GGA-PBEsol run on WMoO6 (Pmm2), -3% biaxial strain in the (001) plane finished: longest distance from W to its first shell of neighbours = 1.868 Å, strain normal to the (001) plane = 3.821 %
GGA-PBEsol run on WMo (C2/m), +1.5% uniaxial strain along [010] finished: longest distance from W to its first shell of neighbours = 2.749 Å, mean transverse strain = -0.435 %
PBE+D3(BJ) run on NbW3Se8 (Imm2), -4.5% uniaxial strain along [001] finished: longest distance from W to its first shell of neighbours = 2.546 Å, mean transverse strain = 0.857 %
GGA-PBE run on TaWC (C2/m), -3.6% biaxial strain in the (001) plane finished: longest distance from W to its first shell of neighbours = 2.152 Å, strain normal to the (001) plane = 2.634 %
PBE+D3(BJ) run on W3MoSe8 (Imm2), -0.5% biaxial strain in the (001) plane finished: longest distance from W to its first shell of neighbours = 2.537 Å, strain normal to the (001) plane = 0.131 %
r2SCAN meta-GGA run on WO3 (Cmcm), +3.6% uniaxial strain along [001] finished: longest distance from W to its first shell of neighbours = 2.053 Å, mean transverse strain = -0.936 %
GGA-PBEsol run on WFe (Cmmm), -1.2% biaxial strain in the (001) plane finished: longest distance from W to its first shell of neighbours = 3.091 Å, strain normal to the (001) plane = 1.097 %
GGA-PBE run on CdZnW2O8 (P2), +1.6% uniaxial strain along [001] finished: longest distance from W to its first shell of neighbours = 2.118 Å, mean transverse strain = -0.682 %
r2SCAN meta-GGA run on W3Mo5 (C2), -1.2% biaxial strain in the (001) plane finished: longest distance from W to its first shell of neighbours = 2.769 Å, strain normal to the (001) plane = 1.046 %
GGA-PBEsol run on W4Mo3 (C2/m), -0.75% uniaxial strain along [001] finished: longest distance from W to its first shell of neighbours = 2.735 Å, mean transverse strain = 0.240 %
r2SCAN meta-GGA run on HfWTi2Si4 (Pm), +1% biaxial strain in the (010) plane finished: longest distance from W to its first shell of neighbours = 2.718 Å, strain normal to the (010) plane = -0.965 %
GGA-PBEsol run on WMoSi4 (C2/m), +1% biaxial strain in the (001) plane finished: longest distance from W to its first shell of neighbours = 2.639 Å, strain normal to the (001) plane = -0.456 %
r²SCAN+rVV10 run on WMo3Te8 (Imm2) finished: longest distance from W to its first shell of neighbours = 2.726 Å
r2SCAN meta-GGA run on WTaCN (Pm), +3% biaxial strain in the (001) plane finished: longest distance from W to its first shell of neighbours = 2.296 Å, strain normal to the (001) plane = -1.356 %
GGA-PBE run on TaW3Si8 (C2/m), +3% uniaxial strain along [100] finished: longest distance from W to its first shell of neighbours = 2.737 Å, mean transverse strain = -0.511 %
GGA-PBE run on WCrB8 (C2/m), -3% biaxial strain in the (100) plane finished: longest distance from W to its first shell of neighbours = 2.288 Å, strain normal to the (100) plane = 1.407 %
GGA-PBE run on HfWSiPd (Pmmm), at 10 GPa finished: longest distance from W to its first shell of neighbours = 2.998 Å, change in volume = -4.762 %
GGA-PBE run on TiWO4 (Cmmm) finished: longest distance from W to its first shell of neighbours = 2.030 Å
GGA-PBE run on W4MoN5 (Cm), -1% uniaxial strain along [100] finished: longest distance from W to its first shell of neighbours = 2.226 Å, mean transverse strain = 0.363 %
r2SCAN meta-GGA run on TiTaW6 (Pmmm), +1.6% biaxial strain in the (001) plane finished: longest distance from W to its first shell of neighbours = 2.794 Å, strain normal to the (001) plane = -1.312 %
GGA-PBEsol run on WMo2 (C2/m), -1% biaxial strain in the (001) plane finished: longest distance from W to its first shell of neighbours = 2.727 Å, strain normal to the (001) plane = 0.876 %
GGA-PBEsol run on HfWO4 (Pc), +1% uniaxial strain along [001] finished: longest distance from W to its first shell of neighbours = 2.168 Å
r2SCAN meta-GGA run on WMoC2 (Pmm2), +0.8% uniaxial strain along [010] finished: longest distance from W to its first shell of neighbours = 2.202 Å, mean transverse strain = -0.174 %
DFT-LDA run on WP2 (Cmc21), -1.2% uniaxial strain along [100] finished: longest distance from W to its first shell of neighbours = 2.466 Å, mean transverse strain = 0.288 %
GGA-PBEsol run on TiWO5 (Amm2), +1.2% biaxial strain in the (001) plane finished: longest distance from W to its first shell of neighbours = 1.989 Å, strain normal to the (001) plane = -0.753 %
r2SCAN meta-GGA run on WCS (C2/m), at 7.5 GPa finished: longest distance from W to its first shell of neighbours = 2.176 Å, change in volume = -2.933 %
GGA-PBE run on ZnWO4 (P2/c), +0.5% biaxial strain in the (001) plane finished: longest distance from W to its first shell of neighbours = 2.157 Å, strain normal to the (001) plane = -0.397 %
PBE+D3(BJ) run on W4Se5S3 (Cm), -1.2% biaxial strain in the (100) plane finished: longest distance from W to its first shell of neighbours = 2.534 Å, strain normal to the (100) plane = 0.443 %
GGA-PBE run on TaW3O8 (Pmmm), -0.75% biaxial strain in the (100) plane finished: longest distance from W to its first shell of neighbours = 2.060 Å, strain normal to the (100) plane = 0.586 %
GGA-PBE run on HfWO5 (Pmn2_1), -2.4% uniaxial strain along [100] finished: longest distance from W to its first shell of neighbours = 2.174 Å, mean transverse strain = 0.716 %
r2SCAN meta-GGA run on WTiSi2 (Pmc2_1), +1.5% uniaxial strain along [010] finished: longest distance from W to its first shell of neighbours = 2.617 Å, mean transverse strain = -0.445 %
GGA-PBE run on Nb2WMo3 (Cmm2) finished: longest distance from W to its first shell of neighbours = 3.245 Å